With r2SCAN meta-GGA, we obtain for ZrPdPt₄ (space group Cmcm) (remark: metallic, and in good metals electrons carry most of the heat) a bulk over shear modulus of 2.67, a longitudinal sound speed of 4.52 km/s, a transverse sound speed of 2.26 km/s, a mean sound speed of 2.53 km/s, a Debye temperature of 300 K and a minimum lattice thermal conductivity of 0.79 W/(m K).
Calculations on TaMnPt₁₄ (space group P4/mmm) with r2SCAN meta-GGA yield a mean Bader charge (Ta) of 1.89 e, a mean Bader charge (Mn) of 1.14 e and a mean Bader charge (Pt) of -0.22 e.
Calculations on Fe₅IrPt₂ (space group I4/mmm) with r2SCAN meta-GGA yield a states at Fermi level with spin-orbit coupling of 0.75 per eV per atom and a cohesive energy with spin-orbit coupling of 5.16 eV/atom.
Calculations on CaSO3 (space group Ama2) with r2SCAN meta-GGA yield a volume of 14.0 Å³/atom.
With r²SCAN+rVV10, we obtain for RaPbI4 (space group C2/m) a hole density of states mass of 3.3 m_e, an effective density of valence states at 300 K of 1.5e+20 per cm³ and a distance to the next valence band of 0.24 eV.
With r²SCAN+U, we obtain for Mg₃₀CoFeO₃₂ (space group P4/mmm) a distance to the next valence band of its spin of 1.37 eV and a distance to the valence top of the other spin of 0.97 eV.
With r²SCAN+U, we obtain for Rb₃SrCe₂O₆ (space group C2/m) a nearest neighbours (Ce–O) of 2.35 Å, a nearest neighbours (Sr–O) of 2.55 Å and a nearest neighbours (Rb–O) of 2.86 Å.
With r2SCAN meta-GGA, we obtain for ScMnC2 (space group P63/mmc) a unscreened plasma energy of free electrons of 2.22 eV, a lowest plasmon of 9.29 eV, a sunlight absorbed by an opaque piece of 56 %, a daylight through a 10 nm film of 32 % and a mean interband ε2 from 800 to 2500 nm of 16.
Calculations on CaNiGe (space group P4/nmm) with r2SCAN meta-GGA yield an electrons per atom (filled shells, Ni 3d) of 8.9, a band centre from the Fermi level (filled shells, Ni 3d) of -1.98 eV, an electrons per atom (filled shells, Ge 4s) of 1.6, a band centre from the Fermi level (filled shells, Ge 4s) of -8.94 eV, an electrons per atom (filled shells, Ge 4p) of 3.7 and a band centre from the Fermi level (filled shells, Ge 4p) of -2.86 eV.
Calculations on Sc₄Nb₂N₃S₃ (space group C2/c) with r2SCAN meta-GGA yield a states at the Fermi level per eV per atom of its element (Sc 3d) of 0.40, a states at the Fermi level per eV per atom of its element (Nb 4d) of 0.84, a states at the Fermi level per eV per atom of its element (N 2p) of 0.067 and a states at the Fermi level per eV per atom of its element (S 3p) of 0.044.
Calculations on BaRhSn5 (space group P4/mmm) with r2SCAN meta-GGA yield a field gradient Vzz (Ba) of 3.64 ×10²¹ V/m², a field gradient's asymmetry (Ba) of 0.00, a quadrupole coupling size (Ba) of 20.8 MHz and a highest NQR line (Ba) of 10.4 MHz.
With r2SCAN meta-GGA, we obtain for V₂MoGe (space group P4₂/mmc) a bulk modulus of 218 GPa.